DFT results

- Na3CrO4 [I-42m]: CHGNet 0.3.0 (machine-learned potential) single-crystal elastic constant C44 3.46 GPa, ν (Hill average) 0.409, longitudinal sound velocity v_l (polycrystalline) 4.126 km/s, isotropic aggregate V_S 1.615 km/s, Θ_D (elastic) 224.2 K
- ordered Hg₀.₂₅Zn₀.₇₅S₀.₂₅Se₀.₇₅ [Cm, #8]: PBEsol hole conductivity effective mass (directional harmonic mean) 0.164 m0
- CdNi₂ [Pnma, #62]: r2SCAN longitudinal sound velocity v_l (polycrystalline) 4.779 km/s, isotropic aggregate V_S 2.381 km/s, Θ_D (elastic) 336.3 K
- Pb₂SnZnS₄ [P4/mmm, #123]: PET-MAD-S 1.6 (machine-learned potential) single-crystal elastic constant C44 13.57 GPa, ν (Hill average) 0.302, longitudinal sound velocity v_l (polycrystalline) 3.679 km/s, isotropic aggregate V_S 1.958 km/s, Θ_D (elastic) 225.0 K
- Ti₂Pt₃Ni₃ [Pmmm, #47], -0.5% uniaxial strain parallel to [010]: r2SCAN maximum first-shell Pt–neighbour separation r_max 2.726 angstrom, average lateral strain 0.171 %
- CuZnO₂ [P3m1, #156]: SOGGA spectral reflectance at 589 nm 9.502 %, refractive index n (λ = 589 nm) 1.184, optical extinction coefficient at a wavelength of 589 nm 0.681, refractive index n (λ = 193 nm) 1.804, optical extinction coefficient at a wavelength of 193 nm 0.588
- Ag₂CdSnSe₄ [Ama2, #40]: LDA (remark: doubtful: it includes the strain energy of another functional's geometry) E − E(I4̄2m ordering) 67.22 meV/atom
- CrMn₂Co [Fm3̄m, #225], +1.6% biaxial strain parallel to (110): PET-OMat-S (machine-learned potential) volume 12 Å^3/atom
- LuGe (lutetium monogermanide) [Cmcm, #63], at the lattice parameters of YGe: MS-PBEl average DOS within approximately ±0.2 eV of the Fermi level 0.463 states/eV per atom, average band velocity magnitude at E_F 5.183 10⁵ m/s
- Ru₄FeAl₃ [P4/mmm, #123], -2.25% [001] uniaxial strain, lateral dimensions fixed: PBEsol average DOS within approximately ±0.4 eV of the Fermi level 0.643 states/eV per atom, largest on-site spin moment 2.399 μB, E(ε) − E(0) 7.920 meV/atom, uniaxial stress (tension positive) -8.774 GPa
- CrHfF₆ [I4/mmm, #139], alternating spin-up and spin-down (001) planes: PBEsol magnetic moment per atom 0.0 μB per atom
- CaRuCuSi₂ [F222, #22], I4̄m2-ordered: r2SCAN a 5.676 angstrom, cell length b 5.677 angstrom, c 10.12 angstrom, volumetric mass density 5.313 g/cc, ⟨d_NN⟩ 2.525 angstrom
- Ge₃SeTe₂ [P3̄m1, #164]: LDA calculated VBM–CBM gap 0.3 eV
- orthorhombic BaSi2 [Pnma], +3.6% biaxial strain in the (100) plane, other dimensions held: r2SCAN CBM effective mass 0.46 m0
- ordered Cs₀.₅K₀.₂₅Rb₀.₂₅Mg₀.₅Cd₀.₅Sb [Fmm2, #42], +1.2% uniaxial strain parallel to [100]: LDA calculated E_g^dir 0.218 eV
- LaPdGa [P-6m2]: HSE06 average DOS within approximately ±0.2 eV of the Fermi level 0.596 states/eV per atom, average band velocity magnitude at E_F 5.678 10⁵ m/s